Within RPBE, the (001) surface of Y2AsSe (space group P4/mmm) is found to have an adsorption energy of O by RPBE of -0.58 eV.